Computed values

non-crystalline N-Si (42.9 at.% Si, balance N), substitutional Cr on the Si site (Cr_Si), average over sites; HSE06 (remark: this method failed its lab check in oxides; a learned potential made the glass; only 3 of 6 sites gave a value); effective correlation energy U (charge 0): 1.57 eV